We ran DFT (r2SCAN) on ThRu₂SiC in Cmcm and found that its calculated band gap is 0.00 eV.
We ran DFT (r2SCAN) on Ba₃Pd₂Ge₄ (barium palladium germanide) in C2/m and found that its calculated band gap is 0.00 eV.
We ran r2SCAN+U on Fe3TeO8 in P2 and found that its calculated band gap is 0.25 eV.
When KNa₂CuH₄ (potassium sodium copper hydride) in I-4 is calculated with hybrid DFT (HSE06), the calculated band gap is 2.56 eV.
When RbCoPu₂S₄ (rubidium cobalt plutonium sulfide) in Cmcm is calculated with hybrid DFT (HSE06), the calculated band gap is 0.70 eV.
We ran DFT (r2SCAN) on RbCaZrF₇ (rubidium calcium zirconium fluoride) in Cmcm and found that its calculated band gap is 6.87 eV.
When GdCoSnH₂ (gadolinium cobalt tin hydride) in P6₃/mmc is calculated with hybrid DFT (HSE06), the calculated band gap is 0.00 eV.
We ran hybrid DFT (HSE06) on KAuH (potassium gold hydride) in C2/m and found that its calculated band gap is 1.40 eV.
When Mn₂FeMoO₆ (manganese iron molybdenum oxide) in P1 is calculated with hybrid DFT (HSE06), the calculated band gap is 1.21 eV.
We ran DFT (r2SCAN) on Cu₂MgTiS₄ (copper magnesium titanium sulfide) in I-42m and found that its calculated band gap is 1.00 eV.
When TaWB₃ (tantalum tungsten boride) in Cmcm is calculated with DFT (r2SCAN), the calculated band gap is 0.00 eV.
We ran DFT (r2SCAN) on intermetallic CaCu₂Ga₂ in P4/nmm and found that its calculated band gap is 0.00 eV.
When magnesium aluminium oxide in Imma is calculated with hybrid DFT (HSE06), the calculated band gap is 6.64 eV.
We ran DFT (r2SCAN) on Ca2TiIr4Ge3 in P-4m2 and found that its calculated band gap is 0.00 eV.
When Cs₂NaPrF₆ (cesium sodium praseodymium fluoride) in Fm-3m is calculated with hybrid DFT (HSE06) (remark: 4f levels left out), the calculated band gap is 8.87 eV.
When CeGeO in I4/mmm is calculated with hybrid DFT (HSE06), the calculated band gap is 0.00 eV.